DFT results

With transition-state theory on ωB97M-V//r2SCAN+rVV10, we obtain for the etch step *HfF + HF(g) → *HfF-F + H (on 1 O) (HF splitting its H-F bond; once the site has reacted with 1 HF) on clean surface of amorphous HfO2 (surface area of 1.19 nm² per cell) (remark: not checked against measurements; one patch of a glass that a learned potential made) a lg(r/s⁻¹) per free surface site at 250 °C, starting from the gas at a pressure of 1 Torr of 4.1, a lg(r/s⁻¹) per free surface site at 600 °C, starting from the gas at a pressure of 1 Torr of 3.5, a log10 of the rate constant (s⁻¹) from the adsorbed state at 25 °C of 6.0, a log10 of the rate constant (s⁻¹) from the adsorbed state at 250 °C of 8.6 and a log10 of the rate constant (s⁻¹) from the adsorbed state at 600 °C of 9.9.
Calculations on Ru at the Al position (RuAl) in AlSb (aluminum antimonide) with DD-RSH-CAM yield a nearest-neighbour Ru–Sb distance, charge state -2 of 2.62 Å and a displacement of Ru from the lattice site in charge state -2 of 0.03 Å.
Calculations on one CH4 molecule in porous organosilicate glass (SiCOH) with a CH3:Si ratio of 2:3 (Si27C18O45H54 model) (bottleneck geometry for a single cell: centre to nearest atom of the empty glass 2.71 Å, shortest guest–glass separation H···H 2.41 Å) with r2SCAN+rVV10 (remark: the glass is a bond-switching model; the gas only turns or shifts at the saddle; one of the path's saddles is unconfirmed, so the barrier may be too low; a lower path may be missing) yield a diffusion jump length λ of 0.3 Å, a largest net atomic displacement in the glass network on barrier crossing of 0.2 Å, a diffusion barrier of that individual hop from its less stable site, with coarser settings of 0.01 eV and a hopping barrier for that one jump from its deeper minimum, using coarser settings of 0.01 eV.
Calculations on Al(CH3)3(a) + RuCl4(a) → Al(CH3)3Cl(a) + RuCl3(a) on a Ru(0001) surface with harmonic transition-state theory on optB88-vdW//rev-vdW-DF2 (remark: the same calculation in rev-vdW-DF2 missed its lab check on barriers; a bond is so stretched that an adsorbate may be little more than its pieces; only an estimate, as no saddle converged) yield a log₁₀(k_−1/s⁻¹), reverse step, per site with θ = 1 for each reacting adsorbate, T = 300 °C of 7.8.
With LDA, we obtain for a rutile cell of 8 TiO2 formula units with 1 Ti replaced with Al and 1 H inserted interstitially (coherent epitaxial (101) film on MoO2, most stable of the arrangements tested, P1 structure) (remark: not checked against measurements; for one orientation of the dopants) an energy of the strained cell relative to the stress-free cell of 108.6 meV per formula unit, a mean in-plane stress (positive for tension) of 11.3 GPa, a film in-plane strain set through the basal cell parameter (positive in tension) of 6.06 % and an in-plane epitaxial strain applied through c (positive for tension) of -5.34 %.
With CCSD(T)//ωB97X-D3(BJ), we obtain for the gas-phase EI fragmentation WSCl4 + e⁻ → [WCl4]⁺ + S + 2e⁻ (remark: not checked against measurements; some of this molecule's thresholds have a large triples correction) a thermochemical threshold at 0 K of 12.23 eV.
Calculations on an isolated neutral Cr–Zr atom pair (lowest potential curve found, separated-atom asymptote set to zero) with scalar-relativistic MP2 (remark: not checked against measurements) yield a pair interaction energy at an interatomic distance of 0.8 Å of 295.3 eV, a pair interaction energy at an interatomic distance of 0.9 Å of 168.4 eV, a pair interaction energy at an interatomic distance of 1 Å of 96.96 eV and a pair interaction energy at an interatomic distance of 1.1 Å of 55.12 eV.
With RPBE on r2SCAN geometries, we obtain for Co at the Al position (CoAl) in NiAl intermetallic (Pm-3m) (remark: not checked against measurements) a dissolution energy of Co with elemental bulk Co and Al as reference states of 1.68 eV.
Calculations on Cl atom elimination from CuCl(NH3) upon gas-phase electron capture to leave the Cu(NH3)⁻ anion with PBE0-D3(BJ)//ωB97X-D3(BJ) (remark: not checked against measurements) yield a thermochemical threshold at 0 K of 4.53 eV.
Calculations on an In atom (bonded to 5 O; 3.76 Å from the defect) at interstitial H (charge -1; as a hydroxyl; nearest metals In at 2.7 Å, In at 2.7 Å, In at 2.9 Å, In at 3.0 Å and Ga at 3.0 Å) in In-Ga-Zn oxide (amorphous, 3:1:1 metal atomic ratio) with r2SCAN (remark: not checked against measurements; a learned potential made the glass; metals trap two of the electrons, and in HSE06 such forms are almost never as stable as charge +1; without the cell's charged background, about 0.2 eV higher per unit of positive charge; with the core hole its sign may differ) yield an initial-state In 1s core-level binding energy shift relative to the In average in the defect-free film of 0.08 eV and an In 1s BE shift (initial state only, same atom, defective minus pristine) of 0.11 eV.
With r2SCAN, we obtain for a H interstitial defect next to C at the O position (H_i–C_O) in corundum (Al2O3) (charge +1, atom: C with 1 H at 1.08 Å, 1 O at 1.71 Å and 4 Al at 1.99 to 2.22 Å, part of the defect) a C Bader charge q (ground state) of -1.20 e.
With LC-ωPBE-D3(BJ)/SMD//B3LYP-D4, we obtain for the silicon nitride wet-etch step in which H2O cleaves the Si-N bond of the model cluster Si(OH)3-NH2 in aqueous solution (associative pathway in pure water, 3 extra explicit H2O) (remark: this method missed its lab check) a Gibbs free energy of the reactant complex relative to the separated reactants at 25 °C of 11.2 kJ mol⁻¹, a relative Gibbs free energy of TS1 (Si-O bond forming and 2 H transfers, 25 °C, separated reactants set to zero) of 52.7 kJ mol⁻¹, a ΔGIM relative to the sum of the isolated reactants (adduct intermediate, T = 25 °C) of -7.8 kJ mol⁻¹, a Gibbs free energy of TS2 (Si–N bond cleavage) relative to the separated reactants at 25 °C of 10.6 kJ mol⁻¹ and a G(product complex) − G(separated reactants) at 25 °C of -38.2 kJ mol⁻¹.
Calculations on an O atom (bonded to 2 In, 1 Ga and 1 Zn at 1.89 to 2.19 Å) in low-density non-crystalline InGaZnO4 (mass density 4.75 g/cm³) (quenched sample no. 3, free of defects) with HSE06 on r2SCAN geometries (remark: such values missed their lab check; a learned potential made the glass) yield a ¹⁷O NMR quadrupolar coupling parameter C_Q of -3.09 MHz.
Calculations on bis(ethylcyclopentadienyl)ruthenium adsorbed on a full inhibitor layer of acetylacetone (enol) (bound by Hacac + OH* → C5H7O2* + H2O; 3.1 per nm²) on a-Ta2O5 (4.7 OH/nm²) (A = 1.27 nm² per cell) with r2SCAN+rVV10 (remark: crowded by its periodic images; one patch of a glass that a learned potential made; the slab has a lower form) yield a shortest carbon–hydrogen distance, from the molecule to an inhibitor of 2.57 Å, a precursor Ru height above the top non-hydrogen atom of the undisturbed layer of 0.5 Å and a Bader charge of the adsorbate of 0.00 e.
With r2SCAN+rVV10, we obtain for Si-substituted Pca2₁ HfO2, 6.25% of cation sites ((111) growth plane, +1% biaxial strain, disorder represented by a single quasi-random Hf30Si2O64 supercell) a mean Bader charge on Si atoms of 3.30 e, a mean Bader charge on Hf atoms of 2.73 e and a mean Bader charge on O atoms of -1.38 e.
With r2SCAN+rVV10, we obtain for vacancy-compensated Sr-doped ZrO2 (monoclinic, P21/c) with 3.12% Sr on cation sites and 1.56% vacancies on O sites (epitaxially strained to the (001) plane of the polar phase at +3% biaxial strain, in its own lowest-energy orientation, single Zr31SrO63 SQS) (remark: not checked against measurements) a ΔE relative to the polar Pca2_1 film of -82.3 meV per formula unit.